optPBE-vdW gives hexagonal AgZrPd2 [P63/mmc, No. 194] (remark: without LO-TO splitting) an ω_max(Γ) of 204 cm^-1.
LDA gives triclinic C20H16Br2 [P-1, No. 2] (at 3 GPa) (remark: doubtful) a hole conductivity effective mass (directional harmonic mean) of 2.453 mₑ.